DFT results

Compound; Space group; Case; Theory; Density of states N(E) averaged over approximately EF ± 0.4 eV [states/eV per atom]
CsRbSb2O6; Fm-3m, no. 225; substitutional Sn on the Sb site (SnSb), 12.5% Sn; PBEsol; 0.251